Calculated properties

| formula | symmetry | case | method | remark | formation energy (E$_F$ = E$_g$/2) [eV] |
|---|---|---|---|---|---|
| chalcopyrite CuAlSe2 | I-42d | Si on Al's site, in the growth that favours it most | r2SCAN with HSE06 band edges | further charges may be stable | 0.88 |
| CaF2 | Fm-3m | interstitial H, in the growth that favours it most | r2SCAN with HSE06 band edges | - | 1.96 |
| 4H-AlN | - | P$_\text{N}$, Wyck. 2a, frac. coords. 0 0 0.31, most defect-favoring growth limit | r2SCAN with HSE06 band edges | - | 2.71 |
| rhombohedral Zn$_3$GaAlSe$_6$ | #146 | Ga$_\text{Al}$, under the most favorable growth conditions for the defect | r2SCAN with HSE06 band edges | - | 0.01 |